DFT results

crystal, case, method, remark, segregation energy from its most stable site in bulk Rh (negative if bound) (most stable site) [eV]
Ti at the Σ5 (001) twist grain boundary in fcc Rh, 1.38 solute atoms per nm², r2SCAN meta-GGA, this method missed its lab check, -0.16